According to r2SCAN-D4//PBE0-D3(BJ), the gas-phase reaction RhCl3 + H2 → RhHCl2 + HCl (remark: not checked against measurements; a ground state's spin is unsure) has a reaction enthalpy at 298 K of -22.3 kJ/mol.

At the PBE0-D3(BJ)//ωB97X-D3(BJ) level, the protolytic elimination of CH4 from Ga(CH3)3 + H2O2 to form Ga(CH3)2(OOH) in the gas phase shows a reaction enthalpy at 298 K of -89.7 kJ/mol.

At the r2SCAN+rVV10//PBE0-D3(BJ) level, the gas-phase reaction cyclo[C(CH2CH3)CH2CH2CH2CH2CH] → cyclo[C(CH2CH3)CHCH2CH2CHCH] + H2 (remark: not checked against measurements) shows a reaction enthalpy at 298 K of 115.6 kJ/mol.

According to r2SCAN-D4//PBE0-D3(BJ), the gas-phase reaction TaH5 + NH3 → TaH4(NH2) + H2 (remark: not checked against measurements) has a reaction enthalpy at 298 K of -150.8 kJ/mol.

According to optB88-vdW//PBE0-D3(BJ), the gas-phase reaction Al(CH3CH(CH3)O)Cl2 → Al(CH3CH(CH2)O)Cl + HCl (remark: not checked against measurements) has a reaction enthalpy at 298 K of 235.4 kJ/mol.

According to ωB97M(2)//PBE0-D3(BJ), the gas-phase reaction Si(OEt)4 + HF → SiF(OEt)3 + EtOH (remark: not checked against measurements) has a reaction enthalpy at 298 K of -33.5 kJ/mol.

According to PW6B95-D3(BJ)//ωB97X-D3(BJ), the formation of ZrF3 and SiH3F from ZrF4 and SiH3 via gas-phase abstraction (remark: the same calculation in ωB97M-V missed its lab check on transition metals' reaction enthalpies) has a reaction enthalpy at 298 K of 22.3 kJ/mol.

According to PBE0-D3(BJ)//ωB97X-D3(BJ), the gas-phase abstraction SnCl4 + CH3 → SnCl3 + CH3Cl has a reaction enthalpy at 298 K of -11.4 kJ/mol.

According to ωB97M(2)//PBE0-D3(BJ), the gas-phase reaction SnCl4 + HF → SnFCl3 + HCl (remark: not checked against measurements) has a reaction enthalpy at 298 K of 28.5 kJ/mol.

At the ωB97M-V//PBE0-D3(BJ) level, the gas-phase reaction AsH2(OtBu) → AsH + tBuOH (remark: not checked against measurements) shows a reaction enthalpy at 298 K of 122.0 kJ/mol, a Gibbs energy of reaction at 298 K and 1 bar of 77 kJ/mol, a Gibbs energy of reaction at 500 K and 1 bar of 46 kJ/mol and a Gibbs energy of reaction at 700 K and 1 bar of 15 kJ/mol.

According to RPBE//PBE0-D3(BJ), the gas-phase reaction CH2CHCHCH2 → CH2CHCHCH + H (remark: not checked against measurements) has a reaction enthalpy at 298 K of 439.9 kJ/mol.

According to ωB97M-V//ωB97X-D3(BJ), the gas-phase oxidative addition Rh(acac)(cod) + HI → RhH(acac)(cod)I (acac: acetylacetonate, cod: 1,5-cyclooctadiene) (remark: this method missed its lab check on transition metals' reaction enthalpies) has a reaction enthalpy at 298 K of -33.8 kJ/mol, a Gibbs energy of reaction at 100 °C and 1 bar of 23.8 kJ/mol, a Gibbs energy of reaction at 200 °C and 1 bar of 39.6 kJ/mol, a Gibbs energy of reaction at 300 °C and 1 bar of 55.5 kJ/mol and a Gibbs energy of reaction at 400 °C and 1 bar of 71.4 kJ/mol.

At the ωB97M-V//PBE0-D3(BJ) level, the gas-phase reaction MoO2HF → MoO2 + HF (remark: not checked against measurements) shows a reaction enthalpy at 298 K of 302.7 kJ/mol, a Gibbs energy of reaction at 298 K and 1 bar of 259 kJ/mol, a Gibbs energy of reaction at 500 K and 1 bar of 229 kJ/mol and a Gibbs energy of reaction at 700 K and 1 bar of 200 kJ/mol.

According to CCSD(T)//PBE0-D3(BJ), the gas-phase reaction InCp + H2O → In(OH) + CpH (remark: not checked against measurements) has a reaction enthalpy at 298 K of 71.4 kJ/mol.

At the ωB97M-V//PBE0-D3(BJ) level, the gas-phase reaction BH2(NHtBu) → BH2(NH2) + Me2C=CH2 (remark: not checked against measurements) shows a reaction enthalpy at 298 K of 67.2 kJ/mol, a Gibbs energy of reaction at 298 K and 1 bar of 16 kJ/mol, a Gibbs energy of reaction at 500 K and 1 bar of -19 kJ/mol and a Gibbs energy of reaction at 700 K and 1 bar of -53 kJ/mol.

At the r2SCAN-D4//PBE0-D3(BJ) level, the gas-phase reaction AsEt3 + NH3 → AsEt2(NH2) + C2H6 (remark: not checked against measurements) shows a reaction enthalpy at 298 K of -7.5 kJ/mol.

According to ωB97M-V//ωB97X-D3(BJ), the gas-phase ligand exchange Ti(N(CH3)2)4 + Si2H6 → TiH(N(CH3)2)3 + CH3N(CH3)SiH2SiH3 (remark: not checked against measurements) has a reaction enthalpy at 298 K of 49.5 kJ/mol, a Gibbs energy of reaction at 100 °C and 1 bar of 41.4 kJ/mol, a Gibbs energy of reaction at 200 °C and 1 bar of 38.7 kJ/mol, a Gibbs energy of reaction at 300 °C and 1 bar of 35.9 kJ/mol and a Gibbs energy of reaction at 400 °C and 1 bar of 33.0 kJ/mol.

According to CCSD(T)//PBE0-D3(BJ), the gas-phase reaction BiMe3 + H2O → BiMe2(OH) + CH4 (remark: not checked against measurements) has a reaction enthalpy at 298 K of -32.6 kJ/mol.

According to PBE0-D3(BJ), the gas-phase reaction Rh(Me-amd)(CO)2 + H2 → RhH(CO)2 + HMe-amd (Me-amd: N,N'-dimethylacetamidinato) (remark: not checked against measurements) has a reaction enthalpy at 298 K of 119.4 kJ/mol and a reaction entropy at 298 K and 1 bar of 70 J/(mol K).

According to ωB97M-V//ωB97X-D3(BJ), the oxidative addition reaction PtCl2(CO) + CH3OH → PtH(CH3O)Cl2(CO) in the gas phase (remark: this method missed its lab check on transition metals' reaction enthalpies) has a reaction enthalpy at 298 K of 56.8 kJ/mol, a Gibbs energy of reaction at 100 °C and 1 bar of 118.5 kJ/mol, a Gibbs energy of reaction at 200 °C and 1 bar of 134.8 kJ/mol, a Gibbs energy of reaction at 300 °C and 1 bar of 150.9 kJ/mol and a Gibbs energy of reaction at 400 °C and 1 bar of 166.7 kJ/mol.

According to CCSD(T)//PBE0-D3(BJ), the gas-phase reaction SiEt(OMe)3 → SiH(OMe)3 + C2H4 (remark: not checked against measurements) has a reaction enthalpy at 298 K of 131.1 kJ/mol.

At the ωB97M-V//PBE0-D3(BJ) level, the gas-phase reaction Zr(OMe)4 + NH3 → Zr(NH2)(OMe)3 + MeOH (remark: not checked against measurements) shows a reaction enthalpy at 298 K of 76.8 kJ/mol, a Gibbs energy of reaction at 298 K and 1 bar of 67 kJ/mol, a Gibbs energy of reaction at 500 K and 1 bar of 57 kJ/mol and a Gibbs energy of reaction at 700 K and 1 bar of 47 kJ/mol.

According to r2SCAN-D4//PBE0-D3(BJ), the gas-phase reaction BBr3 + H2O → BBr2(OH) + HBr has a reaction enthalpy at 298 K of -67.9 kJ/mol.

At the ωB97M-V//PBE0-D3(BJ) level, the gas-phase reaction CH3CHCH2 → CH2CH + CH3 (remark: not checked against measurements) shows a reaction enthalpy at 298 K of 426.4 kJ/mol.